CaEuN (space group R3m) / r2SCAN+rVV10 (remark: the magnetic order is undecided) / largest atom-resolved magnetic moment 6.55 μB / magnetisation μ0M 0.00 T / absolute value of the spin polarization at EF 0.0 % / lowest energy among non-FM spin configurations, referenced to FM -1 meV per magnetic atom